Formula; Space group; Case; Method; Remark; Result; experiment
SnSi4C2Ge3; Cm; P_Ge (site 3 of 3), site fraction 1/9; r2SCAN+D3(BJ)-ATM; -; average DOS within approximately ±0.4 eV of the Fermi level 0.094 states/eV per atom; -
TaNbWSi6; P2; Ga substituting for Si (next to 1 Nb, 9 Si, 1 Ta and 3 W), 1 in 24; DFT (PBEsol); -; "a 4.712 Å; lattice parameter b 6.527 Å; lattice constant c 4.739 Å; average distance from the dopant site to its 14 nearest neighbors 2.827 Å; atomic volume change ΔΩ/Ω0 0.517 %"; -
zincblende aluminum nitride; -; (1 1 0) face, film thickness 9.3 Å; r2SCAN meta-GGA; doubtful: it includes the strain energy of another functional's geometry; surface energy σ 2.53 J/m2; -
RuCoSi2 (ruthenium cobalt silicide); P2_1; (0 0 1) face, film thickness 4.6 Å; r2SCAN meta-GGA; -; theoretical electronic band gap 0.00 eV; -
Pd4Si3Ge; Pm; -; DFT (PBEsol); -; ΔEf -0.58 eV per atom; -
SiGe; P2_1/m; neutral Ge_i, +2% biaxial strain in the (001) plane (cubic {110}), 64-atom supercell; DFT (PBEsol); -; "theoretical maximum gap around the Fermi energy 0.211 eV; theoretical HOMO-LUMO gap 0.000 eV"; Si0.5Ge0.5 (alloy, amorphous): optical gap 1.45 eV (film, hydrogenated a-Si,Ge:H, about 50 at.% Ge, glow discharge, Tauc plot)
TiCrN2; P-6; -; PET-OMat-S (machine-learned potential); -; ΔEf -0.83 eV per atom; -
Sr2VO4 (strontium vanadium oxide); -; (001)-cut slab, roughly 13 Å in thickness, outermost Sr sites occupied by Ba; DFT-LDA; -; electron work function 0.85 eV; -